[r2SCAN meta-GGA] bismuth selenide (space group No. 11): a-axis length = 7.389 Å, b lattice parameter = 4.162 Å, c = 10.38 Å
[r2SCAN meta-GGA] KCu4S3 (space group No. 123), Y(K), substituted fraction x = 1/4: a-axis length = 3.814 Å, c = 9.271 Å, average nearest-neighbor distance at the 20-coordinate dopant site = 3.560 Å, relative change in volume per atom = -2.735 %
[r2SCAN meta-GGA] Cu2MoSe4, W(Mo) in a sheet, substituted fraction x = 1/4: a-axis length = 5.549 Å, vertical distance between the top and bottom atoms = 2.812 Å, average nearest-neighbor distance at the 4-coordinate dopant site = 2.364 Å, ΔA_atom/A_atom = 0.170 %
[r2SCAN meta-GGA] ScTl2SbTe4 (space group No. 10): a-axis length = 7.601 Å, b lattice parameter = 4.358 Å, c = 8.397 Å
[GGA-PBEsol] BiSbTe3 (space group C2/m), P substituting for Te (next to 4 Te), 16.7% P: a-axis length = 18.66 Å, b lattice parameter = 4.232 Å, c = 7.681 Å, average nearest-neighbor distance at the 4-coordinate dopant site = 2.789 Å, relative change in volume per atom = -6.228 %
[GGA-PBEsol] HfZr3Bi4 (space group No. 59): a-axis length = 5.567 Å, b lattice parameter = 11.12 Å, c = 6.329 Å
[r2SCAN meta-GGA] Pb2CGe (space group R3m), N substituting for C, 25% N: a-axis length = 4.114 Å, c = 20.77 Å, average nearest-neighbor distance at the 4-coordinate dopant site = 2.420 Å, relative change in volume per atom = 0.659 %
[GGA-PBEsol] Fe13Si3 (space group No. 221), Os(Fe) (site 3 of 4), substituted fraction x = 1/26: a-axis length = 5.562 Å, average nearest-neighbor distance at the 8-coordinate dopant site = 2.438 Å, relative change in volume per atom = 1.183 %
[r2SCAN meta-GGA] Ca2Ag3AlSn4 (space group No. 21), Ge(Sn) (site 3 of 3), substituted fraction x = 1/12: a-axis length = 6.222 Å, b lattice parameter = 6.260 Å, c = 12.24 Å, average nearest-neighbor distance at the 5-coordinate dopant site = 2.615 Å, relative change in volume per atom = -1.423 %
[r2SCAN+rVV10] chromium sulfide chloride (space group No. 59): a-axis length = 3.433 Å, b lattice parameter = 4.764 Å, c = 7.311 Å, ρ = 3.320 g/cm³, nearest-neighbor distance averaged over all atoms = 2.367 Å, average interlayer distance d = 7.311 Å
[r2SCAN+D3(BJ)] GaSH (space group No. 1): a-axis length = 3.576 Å, b lattice parameter = 3.577 Å, c = 10.17 Å
[r2SCAN meta-GGA] PdSi2P3 (space group No. 44), S(P) (next to 2 Pd and 2 Si), substituted fraction x = 1/15: a-axis length = 3.569 Å, b lattice parameter = 11.26 Å, c = 5.471 Å, average nearest-neighbor distance at the 4-coordinate dopant site = 2.311 Å, relative change in volume per atom = -0.002 %
[r2SCAN meta-GGA] AuCu2Zn (space group I4/mmm), Ga substituting for Au, 1 in 8: a-axis length = 3.800 Å, c = 7.462 Å, average nearest-neighbor distance at the 12-coordinate dopant site = 2.627 Å, relative change in volume per atom = -0.630 %
[r2SCAN meta-GGA] Sc3CuAl2 (space group No. 123): a-axis length = 3.213 Å, c = 10.80 Å, ρ = 3.758 g/cm³, nearest-neighbor distance averaged over all atoms = 2.872 Å, average nearest-neighbor distance around Cu (CN = 8) = 2.791 Å
[r2SCAN meta-GGA] InGaSb2 (space group No. 31): a-axis length = 4.483 Å, b lattice parameter = 18.01 Å, c = 6.318 Å
[r2SCAN meta-GGA] Ca5CoO6 (space group No. 12), F(O) (site 2 of 2), substituted fraction x = 1/18: a-axis length = 5.771 Å, b lattice parameter = 10.01 Å, c = 5.757 Å, average nearest-neighbor distance at the 6-coordinate dopant site = 2.464 Å, relative change in volume per atom = 0.680 %
[r2SCAN meta-GGA] TiPd2 (space group No. 139), Cd(Ti), Cd doping level: 20%: a-axis length = 3.244 Å, c = 8.826 Å, average nearest-neighbor distance at the 14-coordinate dopant site = 2.940 Å, relative change in volume per atom = 1.706 %
[r2SCAN meta-GGA] Sc6RuTe2 (space group P31m), Mo substituting for Sc (11-fold site), 1 in 18: a-axis length = 7.677 Å, c = 3.813 Å, average nearest-neighbor distance at the 11-coordinate dopant site = 3.133 Å, relative change in volume per atom = -2.038 %
[r2SCAN meta-GGA] La2AgCu3As4 (space group No. 21), Zn(As) (site 2 of 3), substituted fraction x = 1/12: a-axis length = 6.144 Å, b lattice parameter = 6.157 Å, c = 10.11 Å, average nearest-neighbor distance at the 4-coordinate dopant site = 2.482 Å, relative change in volume per atom = -1.058 %
[r2SCAN meta-GGA] mercury tungstate (space group No. 15), Al(Hg), substituted fraction x = 1/4: a-axis length = 11.41 Å, b lattice parameter = 5.962 Å, c = 5.088 Å, average nearest-neighbor distance at the 2-coordinate dopant site = 1.843 Å, relative change in volume per atom = -5.541 %
[r2SCAN meta-GGA] spinel nickel germanate, Mn(Ge), substituted fraction x = 1/8: a-axis length = 8.223 Å, average nearest-neighbor distance at the 4-coordinate dopant site = 1.861 Å, relative change in volume per atom = 0.040 %
[r2SCAN meta-GGA] CaTi2O4 (space group No. 63), Mo(Ti), substituted fraction x = 1/12: a-axis length = 3.072 Å, b lattice parameter = 9.765 Å, c = 10.07 Å, average nearest-neighbor distance at the 6-coordinate dopant site = 2.135 Å, relative change in volume per atom = 1.052 %
[r2SCAN meta-GGA] HfPd3Ga2 (space group No. 164), Li(Pd) (next to 7 Ga, 1 Hf and 6 Pd), substituted fraction x = 1/18: a-axis length = 4.425 Å, c = 11.16 Å, average nearest-neighbor distance at the 14-coordinate dopant site = 2.878 Å, relative change in volume per atom = 0.336 %
[r2SCAN meta-GGA] Pd2Ag5 (space group No. 12): a-axis length = 9.020 Å, b lattice parameter = 4.056 Å, c = 6.380 Å